InGaZnO₄ in the amorphous phase, In atom (bonded to 4 O; to 5 O without the defect; 3.29 Å from the defect) at interstitial H (charge -1; as H on metal; nearest metals Zn at 1.6 Å, Zn at 1.7 Å, In at 3.2 Å, In at 3.2 Å and Ga at 3.3 Å) by r²SCAN (remark: not checked against measurements; a learned potential made the glass; usually not the lowest form at this charge; without the cell's charged background, about 0.2 eV higher per unit of positive charge; with the core hole its sign may differ) => initial-state In 1s binding-energy shift (relative to its element's mean in the defect-free film) -0.15 eV, initial-state In 1s binding-energy shift (relative to the same atom without the defect) 0.18 eV
gas-phase dissociative ionization e⁻ + TiCpH → TiH⁺ + Cp + 2 e⁻ by B2GP-PLYP-D3(BJ)//ωB97X-D3(BJ) (remark: not checked against measurements) => thermochemical threshold energy at 0 K 11.02 eV
F–W pair (neutral atoms, isolated), lowest-lying state found, rV(r)/(Z_1Z_2) in atomic units by scalar-relativistic r2SCAN (remark: not checked against measurements) => screening function (0.5 Å apart) 0.0504, screening function (0.6 Å apart) 0.0328, screening function (0.7 Å apart) 0.0211
SiO₂(101) surface (α-cristobalite) bearing 4.9 OH/nm² as single silanols, reaction O-Zr(NMe2)3* → O-Zr(NMe2)(NMeCH2)* + HNMe2 (hydrogen transfer between ligands; following O-H* + Zr(NMe2)4 → O-Zr(NMe2)3* + HNMe2; the grafted Zr is bonded to one O and one OH of the surface), periodic surface cell, 1.63 nm² by ωB97M-V//r2SCAN+rVV10 (remark: not checked against measurements; a lower path may exist) => activation barrier 1.49 eV
gas-phase ion-pair formation e⁻ + AlH2(NHMe) → AlH2⁻ + NHMe⁺ (rearranged) + e⁻ by CCSD(T)//ωB97X-D3(BJ) (remark: not checked against measurements) => thermochemical threshold energy at 0 K 9.22 eV
clean Ta(110), surface Ta atom (bonded to 10 Ta, and to C and O of the adsorbate; 0.1 Å above the adsorbate-free surface's top heavy atom; one of 4 alike) beside the adsorbed product of the step Ru(dmbd)(CO)3 → Ru(dmbd)(CO)2* + CO* (dmbd = 2,3-dimethylbutadiene), adsorbed at a surface density of 0.81 × 10¹⁴ per cm² by PBEsol ΔSCF on r2SCAN+rVV10 geometries (remark: its lab check passed, but had no case like this; the product may have lower forms) => core-level Ta 4f7/2 binding energy (from the Fermi level, calibrated to one measured line) 22.20 eV, core-level Ta 4f7/2 binding-energy shift (relative to the substrate's own line) 0.64 eV
elementary step CH₂CHC(O)CHCC* + * → CHCHC(O)CHCC* + H* on Rh(211) by r2SCAN+rVV10//rev-vdW-DF2 (remark: not checked against measurements; the slab's lower magnetic state isn't used) => reaction energy (each species adsorbed separately) 0.07 eV
oxidation of the germanium model compound GeH(GeH₃)₂–GeH₃ at its Ge–Ge bond with AcOOH in water, 3 additional explicit water molecules, 1 M etchant, single-step oxidation by ωB97M-V/SMD//B3LYP-D4 (remark: this method missed its lab check; B3LYP-D4 and ωB97M-V disagree, so the saddle may be misplaced; probably too high, as this functional overestimates saddles with a long O-O bond; ωB97M-V's barriers for Ge and SiGe are far above those from measured etch rates) => Gibbs energy barrier at 25 °C (largest rise from the reactants or any minimum reached first) 148.7 kJ/mol, log10 of the Eyring rate per bond in s⁻¹ (25 °C, 1 mol/L of etchant) -13.3, log10 of the second-order Eyring rate constant per bond in L mol⁻¹ s⁻¹ (25 °C, dilute limit) -13.3
gaseous TiCl(NH3)⁻, triplet, anion of: amminechlorotitanium by ωB97X-D3(BJ) => Hirshfeld charge on the Ti atom -0.42 e, Hirshfeld charge on the Cl atom -0.44 e, Hirshfeld charge on the ammine ligand -0.14 e, Hirshfeld spin population on the Ti atom 2.21, Hirshfeld spin population on the Cl atom 0.04, Hirshfeld spin population on the ammine ligand -0.25
clean Pt(111), reaction hexyne → C6H9* + H* (by C-H scission; hexyne = 3-hexyne), simulation cell cross-section 1.07 nm² by r2SCAN+rVV10 (remark: its electronic state is in doubt) => C-H distance at the transition state (a bond that the reaction breaks) 1.53 Å, lower bound on the transition state's imaginary frequency 935 cm-1, zero-point correction to the transition-state energy (relative to the separated reactants) -0.14 eV
unsupported (100) nanosheet comprising 6 cationic layers of orthorhombic Pca21-ZrO₂, polar axis c, 1×2 cell, bare, doped with 1 Ge for Zr per 51 Å² cell, dopants in the second cation layer by r2SCAN on r2SCAN+rVV10 geometries (remark: the same calculation in r2SCAN+rVV10 missed its lab check; includes the doped film's leaving its phase; includes the doped film's leaving its phase with the dopants in the middle) => segregation energy from the film's middle (negative if favorable) -0.007 eV per Ge
clean Mo(110), reaction MoO2Br2 → MoO2Br* + Br* at a full inhibitor layer of acetic acid (bound by AcOH → C2H3O* + O* + ½ H2; 3.9 per nm²), simulation cell cross-section 1.54 nm² by rev-vdW-DF2//r2SCAN+rVV10 (remark: not checked against measurements; an unconfirmed saddle) => transition-state energy (relative to the separated reactants) -1.57 eV, activation barrier (from the adsorbed state) 0.15 eV
a-Al₂O₃/a-SiO₂ interface with a nearby oxygen vacancy, d = 2.1 Å from interface 2 into a-Al₂O₃, local coordination 3 × Al by HISS (remark: one site in one model; includes a wider rearrangement of the stack; not converged with the cell's size; a lower structure may be missing; the same calculation in HSE06 missed its lab check) => effective correlation energy U (charge +1) -1.12 eV
aminated monoclinic HfO2(001), with 3.8 bridging NH2 and 3.8 bridging OH per nm², etch step *Hf + *NH2 + HF(g) → *Hf-F + NH3(g) (HF turning NH2 into NH3), 1.06 nm² cell by RPBE//r2SCAN+rVV10 (remark: not checked against measurements; a better way to the gas may need less; no saddle was found; the barrier from the intact adsorbed state is unknown; the surface is metastable, as it has a lower form) => overall barrier (largest rise from any state to a later one, desorption included) 0.34 eV
Si-I, point defect Pt_Si, M_tot = 0 μ_B at q = +2, M_tot = 1 μ_B at q = +1 by HSE06 => transition level above valence band (+2/+1) 0.04 eV, transition level below conduction band (+2/+1) 1.10 eV [lab value: Si (Fd-3m): defect level above the valence band = 0.08 eV (single crystal, for Pt, double donor, substitutional, average of measurements, DLTS)]
dissociative electron attachment to gas-phase HfCl₃(OCH₂CF₃) yielding Cl⁻ and HfCl₂(OCH₂CF₃) by ωB97M-V//ωB97X-D3(BJ) (remark: not checked against measurements) => thermochemical threshold energy at 0 K 1.70 eV
metathesis reaction MoF₅ + Si₂H₆ → MoHF₄ + SiH₃SiH₂F in the gas phase by transition-state theory with Eckart tunneling on r2SCAN-D4//ωB97X-D3(BJ) (ωB97X-V for some structures) (remark: not checked against measurements) => log10 of the rate constant in cm³ molecule⁻¹ s⁻¹ (100 °C, high-pressure limit) -20.5, log10 of the rate constant in cm³ molecule⁻¹ s⁻¹ (200 °C, high-pressure limit) -19.3, log10 of the rate constant in cm³ molecule⁻¹ s⁻¹ (300 °C, high-pressure limit) -18.4, log10 of the rate constant in cm³ molecule⁻¹ s⁻¹ (400 °C, high-pressure limit) -17.8
wurtzite GaN(0001) capacitor with Hf(0001) electrodes under short-circuit boundary conditions, 8 cation planes thick, hcp Hf strained to fit the film, single domain by r2SCAN+rVV10 (remark: this method missed its lab check; an interface reacted; includes any change in the interface's bonding) => change in the electron barrier on polarization switching (pointing away from the electrode minus toward it) -1.27 eV, change in the electron barrier on polarization switching (pointing away from the electrode minus toward it, scaled to a thick film) -1.21 eV, effective screening length -0.040 Å
Na–Sb pair (neutral atoms, isolated), spin treatment: unrestricted, state: lowest found by scalar-relativistic r2SCAN => expectation value of S² (1.1 Å apart) 0.00, expectation value of S² (1.2 Å apart) 0.00, expectation value of S² (1.3 Å apart) 0.00, expectation value of S² (1.4 Å apart) 0.00, expectation value of S² (1.5 Å apart) 0.00, expectation value of S² (1.6 Å apart) 2.01
unsupported 8-cation-layer ZrO₂ (011) slab cleaved from the monoclinic P21/c phase, 3 H₂O adsorbed on each surface per 38 Å² cell by r2SCAN+rVV10 (remark: not checked against measurements) => change from the bulk in the spacing between cation layers 1 and 2 (counted from the surface, mean of both faces) 4.4 %, change from the bulk in the spacing between cation layers 2 and 3 (counted from the surface, mean of both faces) -1.8 %, change from the bulk in the spacing between cation layers 3 and 4 (counted from the surface, mean of both faces) 3.0 %, change from the bulk in the spacing between cation layers 4 and 5 (counted from the surface, mean of both faces) -1.0 %
Hf₂Si₂O₅N₂ glass, reaction Hf-N + H2O → Hf-OH + H-N of one molecule with one Hf-N bond, at one 2.17 Å bond picked as typical, with the attacked Hf bonded to 3 N and 5 O, and the leaving N to 1 Si and 3 Hf at angles of 90°, 109° and 125° to the bond by r2SCAN+rVV10 (remark: this method missed its lab check on reaction energies; a learned potential made the glass; other bonds change too; the search is unsure in glasses with a metal; the attacked bond doesn't fully break) => reaction energy (from the free gas and the empty glass, negative if favourable) 0.28 eV
reaction Ru(EtCp)2* → Ru(EtCp)* + (EtCp)* on Ru(0001) precovered with 0.6 (EtCp) per nm², cell cross-section 1.59 nm^2 by RPBE//rev-vdW-DF2 (remark: any barrier to entering the layer is left out; DFT didn't follow the whole path) => energy of the transition state relative to the gas-phase reactant 2.59 eV
a-Si₃N₄ with an areal density of 4.3 per nm² for NH₂ and 4.3 per nm² for NH, N,N-dimethylaniline adsorbed, surface cell area 1.16 nm², p = 10 Pa by transition-state theory on r2SCAN+rVV10 (remark: not checked against measurements; one patch of a glass that a learned potential made; the reference surface relaxed to a lower form; the slab has a lower form) => log10 of the equilibrium fractional coverage by the intact molecule, ignoring reactions (250 °C) -6.6
Ge(100)-2×1 with the dangling bond of every dimer atom saturated by one H, etch step (*Ge)2(*GeH)GeF + HF(g) + NH3(g) → (*Ge)2GeF2 + *GeH2 + NH3(g) (HF breaking the Ge-Ge dimer bond, with NH3 as the proton's relay), supercell cross-section 1.28 nm² by RPBE//r2SCAN+rVV10 (remark: r2SCAN+rVV10 missed its lab check on barriers) => activation barrier (from the adsorbed state) 0.98 eV, transition-state energy (relative to the separated reactants) 0.48 eV, reverse barrier (from the adsorbed products) 0.55 eV, overall barrier (largest rise from any state to a later one, desorption included) 0.98 eV
the aqueous equilibrium [Cd(HO2)(H2O)5]⁺ + HO2⁻ ⇌ [Cd(HO2)2(H2O)5], ligand, in any protonation state: peroxide by PBE0-D3(BJ)/SMD//B3LYP-D4 with 12 explicit outer waters (remark: the same calculation in ωB97M-V/SMD missed its lab check; the method's mean absolute error on like measurements is 2.2 log units) => log10 of the binding constant at 25 °C -0.6
L12 Pd3Sn (Pm-3m), r2SCAN structure by LAK => mean Fermi velocity 5.43 ×10⁵ m/s
bare W(110), Cl atom (in C10H9ClHf; bonded to Hf, and to 2 W of the surface) of reacted HfCp2Cl2 (split into C10H9ClHf (on W), H (on W) and Cl (on W)), coverage 0.88 per nm² by PBEsol ΔSCF on r2SCAN+rVV10 geometries (remark: its lab check passed, but had no case like this; other products may be lower) => core-level Cl 2p3/2 binding energy (from the Fermi level, calibrated to one measured line) 199.49 eV
gas-phase dissociation Si(OtBu)3⁻ → Si(OtBu)2 + OtBu⁻ by ωB97M-V//ωB97X-D3(BJ) (remark: not checked against measurements) => dissociation energy at 0 K 2.46 eV
bixbyite In2O3 (Ia-3), As on In's site, S6-symmetric In site, charge +2, no free-carrier scattering, 1e20 defects/cm³ by r2SCAN + T-matrix and Boltzmann transport (remark: this method missed its lab check on dopants that give free carriers; the defect's scattering is probably a little low) => mean phonon-defect scattering rate from the force-constant change alone (0.5 THz) 0.010 ns⁻¹, mean phonon-defect scattering rate from the force-constant change alone (1 THz) 0.16 ns⁻¹, mean phonon-defect scattering rate from the force-constant change alone (1.5 THz) 0.87 ns⁻¹, mean phonon-defect scattering rate from the force-constant change alone (2 THz) 3.2 ns⁻¹, mean phonon-defect scattering rate from the force-constant change alone (3 THz) 33 ns⁻¹, mean phonon-defect scattering rate from the force-constant change alone (4 THz) 74 ns⁻¹
parallel bilayer of HfSe2 on GaSe midway between AbbA BcA and AbbA CaB stacking, stacking notation starts at the bottom, capitals mark anions, common in-plane lattice imposed on the layers by optB86b-vdW (remark: not checked against measurements) => electrostatic potential step (vacuum above minus below) -34.5 mV
Al(C₄H₄O₆)(H₂O)₄⁺ (aq), octahedral, singlet, ligand bound by 1 alcohol O and 1 carboxyl O, protonated at alcohol O and carboxyl O; ligand, in any protonation state: L-tartrate by ωB97M-V/SMD//B3LYP-D4 with no outer waters => HOMO energy -10.046 eV, LUMO energy (may be a diffuse state) 0.416 eV, continuum solvation energy -508.1 kJ/mol, dipole moment (about the center of mass) 25.17 D
gaseous RhCp(CO)(NMe3), name: carbonyl(cyclopentadienyl)(trimethylamine)rhodium by ωB97M-V//ωB97X-D3(BJ) => Rh 4d share of the extra electron's orbital in the relaxed anion 51 %, C 2p share of the extra electron's orbital in the relaxed anion 20 %, Rh 5s share of the extra electron's orbital in the relaxed anion 14 %, C 2s share of the extra electron's orbital in the relaxed anion 5 %, N 2p share of the extra electron's orbital in the relaxed anion 4 %, root-mean-square radius of the extra electron's orbital in the relaxed anion 1.9 Å